Calculated properties

diamond cubic Si in Fd-3m, #227, (001) face, 9.5 Å film, hydrogen-capped by GGA-PBEsol -> distance between the film's outermost nuclei other than H 8.088 Å, shortest distance between two atoms other than H 2.338 Å
ordered Si0.5Ge0.5 in P63/mmc, #194, (0001) face, 12.8 Å film, hydrogen-capped by GGA-PBEsol -> distance between the film's outermost nuclei other than H 10.30 Å, shortest distance between two atoms other than H 2.342 Å